Compound & Case & Method & Remark & Result \\
\hline
substitutional Ge on the Nb site in amorphous NbN & avg. over sites & RPBE on r2SCAN geometries & not checked against measurements; a learned potential made the glass; some hops differ from the host atom's; some hops don't start from their lowest state; sites were chosen for an easy hop of the host's atom & binding energy to a neighboring Nb vacancy (positive = attractive) -0.24 eV \\
substitutional V on the Nb site in amorphous NbN & avg. over sites & PBEsol on r2SCAN geometries & not checked against measurements; a learned potential made the glass; sites were chosen for an easy hop of the host's atom & binding energy to a neighboring Nb vacancy (positive = attractive) -0.13 eV; energy barrier for hopping into an adjacent Nb vacancy 1.08 eV; vacancy-mechanism activation energy referenced to Nb self-diffusion, ΔE$_m$ − E$_b$ with E$_b$ positive for attraction -0.33 eV \\
substitutional Zr on the Nb site in amorphous NbN & avg. over sites & DFT-r2SCAN & not checked against measurements; a learned potential made the glass; sites were chosen for an easy hop of the host's atom & binding energy to a neighboring Nb vacancy (positive = attractive) 0.14 eV; energy barrier for hopping into an adjacent Nb vacancy 1.07 eV; vacancy-mechanism activation energy referenced to Nb self-diffusion, ΔE$_m$ − E$_b$ with E$_b$ positive for attraction -0.49 eV \\
substitutional Ir on the Nb site in amorphous NbN & avg. over sites & RPBE on r2SCAN geometries & not checked against measurements; a learned potential made the glass; some hops don't start from their lowest state; sites were chosen for an easy hop of the host's atom & binding energy to a neighboring Nb vacancy (positive = attractive) -0.29 eV \\